Simulation summary

- Y3Ru2Ni [P4/mmm], +2% biaxial strain in the (110) plane: HSE06 lowest optical phonon at the zone centre (negative if imaginary) 59.63 cm⁻¹
- calcium thioaluminate (CaAl2S4) [I422]: PET-MAD-S 1.6 (machine-learned potential) lowest optical phonon at the zone centre (negative if imaginary) 77.38 cm⁻¹, mean lattice thermal conductivity at 300 K 2.750 W/(m K), lattice thermal conductivity across the c axis at 300 K 1.195 W/(m K), lattice thermal conductivity along the c axis at 300 K 5.860 W/(m K), mean lattice thermal conductivity at 300 K with a single isotope of each element 2.769 W/(m K)
- Al2BAs3 [I-4m2], in the unit cell of Al2BP3: PET-OMAD-S (machine-learned potential) lowest optical phonon at the zone centre (negative if imaginary) 53.16 cm⁻¹
- AuS2Cl [C2221], in the unit cell of AuS2Br: rVV10 lowest optical phonon at the zone centre (negative if imaginary) 37.19 cm⁻¹
- Zr2Rh2AsP [P-4m2]: SevenNet-0 (machine-learned potential) lowest optical phonon at the zone centre (negative if imaginary) 43.24 cm⁻¹
- PdIr7Si4 (palladium iridium silicide) [I-42m]: r²SCAN lowest optical phonon at the zone centre (negative if imaginary) 93.25 cm⁻¹
- NaHS [P21/m]: PBEsol lowest optical phonon at the zone centre (negative if imaginary) 74.66 cm⁻¹
- intermetallic Ti2TaW3 [P3m1]: MACE-MPA-0 (machine-learned potential) lowest optical phonon at the zone centre (negative if imaginary) 120.2 cm⁻¹
- silver difluoride (AgF2) [P21/c], +0.5% isotropic strain within the (001) plane: HSE06 lowest optical phonon at the zone centre (negative if imaginary) -388.1 cm⁻¹
- Ag2CuNbTe4 (silver copper niobium telluride) [P-42m]: r²SCAN lowest optical phonon at the zone centre (negative if imaginary) 40.93 cm⁻¹, mean lattice thermal conductivity at 300 K 2.983 W/(m K), lattice thermal conductivity across the c axis at 300 K 2.661 W/(m K), lattice thermal conductivity along the c axis at 300 K 3.626 W/(m K), mean lattice thermal conductivity at 300 K with a single isotope of each element 3.005 W/(m K)
- Mg2TeF2 [I4/mmm]: PET-MAD-S 1.6 (machine-learned potential) lowest optical phonon at the zone centre (negative if imaginary) 57.76 cm⁻¹
- NiPtSb2 (nickel platinum antimonide) [P-3m1]: HSE06 lowest optical phonon at the zone centre (negative if imaginary) 86.42 cm⁻¹